Computed values

Calculations on a-Al₂O₃/a-InGaZnO₄ interface with a nearby oxygen vacancy (site in the amorphous InGaZnO₄ film, 5.1 Å off interface 1, bonds to 2 gallium and 2 zinc) with hybrid DFT (HSE06) (remark: one site in one model; one charge is only metastable; includes a wider rearrangement of the stack; not converged with the cell's size; a lower structure may be missing; this method missed its lab check; includes rebonding) yield a vertical CTL (+1 → +2) referenced to the VBM of a-InGaZnO₄ of 1.75 eV, a relaxation energy after the vertical transition from charge +1 to +2 of 2.27 eV and a mass-weighted displacement ΔQ between charge states +2 and +1 of 28.9 amu^½ Å.

With hybrid DFT (HSE06), we obtain for O vacancy near the amorphous SiO₂/amorphous InGaZnO₄ interface (model 2) (z = 4.2 Å into a-InGaZnO₄ (z = 0 at interface 1), bonding neighbors: 3 Ga) (remark: one site in one model; a metastable level; the glass itself may hold the carrier; this method missed its lab check; includes rebonding) a vertical CTL (+1 → 0) referenced to the VBM of a-InGaZnO₄ of 3.15 eV, a relaxation energy after the vertical transition from charge +1 to 0 of 0.97 eV, a vertical CTL (0 → +1) referenced to the VBM of a-InGaZnO₄ of 0.78 eV, a relaxation energy after the vertical transition from charge 0 to +1 of 1.39 eV and a mass-weighted displacement ΔQ between charge states +1 and 0 of 6.2 amu^½ Å.

With hybrid DFT (HSE06), we obtain for a-HfO₂/a-InGaZnO₄ interface with a nearby oxygen vacancy (site in the amorphous InGaZnO₄ film, 4.1 Å off interface 2, bonds to 1 gallium and 3 indium) (remark: one site in one model; a metastable level; the glass itself may hold the carrier; this method missed its lab check; includes rebonding) a vertical CTL (+1 → 0) referenced to the VBM of a-InGaZnO₄ of 3.14 eV, a relaxation energy after the vertical transition from charge +1 to 0 of 0.61 eV, a vertical CTL (0 → +1) referenced to the VBM of a-InGaZnO₄ of 1.62 eV, a relaxation energy after the vertical transition from charge 0 to +1 of 0.91 eV and a mass-weighted displacement ΔQ between charge states +1 and 0 of 4.6 amu^½ Å.